Simulation summary

crystal; symmetry; system; functional; remark; surface energy per unit area [J m⁻²]
TlCNS; Pbcm, #57; (010) surface, 6.7 Å film; PET-MAD-S 1.6 (machine-learned potential); -; 0.17
SrGeSe3; C2/m, #12; (001) surface, 9.4 Å film; HSE06; doubtful: it includes the strain energy of another functional's geometry; 0.14
SrZn2Sn2; P21/m, #11; (100) surface, 4.7 Å film; PET-OMat-S (machine-learned potential); -; 0.49
CsRbCd2P2; P-3m1, #164; (11-20) surface, 8.8 Å film; mBEEF; doubtful: it includes the strain energy of another functional's geometry; 0.36
In2HfO5; Cmcm, #63; (001) surface, 16.1 Å film; HSE06; -; 1.10
La2PAs; P4/mmm; (110) surface, 9.1 Å film; WC; doubtful: it includes the strain energy of another functional's geometry; 0.72
BaSrPtGe; R3m, #160; (11-20) surface, 11.0 Å film; r2SCAN; -; 0.61
Ba3Sr3Ca; P63/m, #176; (0001) surface, 6.9 Å film; r2SCAN; -; 0.35